[DFT-HSE06] Ba1 Ga5 Ir2 (Immm), +4.5% shear strain between [001] and [100]: calculated E_gap = 0.0 eV
[EAM (force field)] Ag5 Pt3 (Cmmm): volume per atom = 16 A^3/atom